Calculated properties

| Crystal | Symmetry | Functional | Result |
|---|---|---|---|
| LiO₁₂P₄Yb | No. 15 | DFT (r2SCAN) | number of electrons in occupied 5d states per Yb atom 1.1; normalized first moment of the occupied Yb 5d projected density of states about the VBM -3.53 eV; number of electrons in occupied 4f states per Yb atom 13; normalized first moment of the occupied Yb 4f projected density of states about the VBM -1.16 eV; number of electrons in occupied 3p states per P atom 1.1; normalized first moment of the occupied P 3p projected density of states about the VBM -5.67 eV |
| Cs2Rb3UO6 | C2/m | DFT (r2SCAN) | total spin moment M_spin with spin–orbit coupling (SOC) 0.62 μB per formula unit |